DFT results

TASK predicts that an O vacancy near the interface of amorphous HfO2 on amorphous SiO2 (model 2) (1.0 Å into the amorphous HfO2 from interface 1) (remark: one site in one model; shallow levels aren't counted; a lower structure may be missing) has a stable charge with the Fermi level at the VBM of amorphous HfO2 of 2 e and a stable charge with the Fermi level at the CBM of amorphous HfO2 of 0.00 e.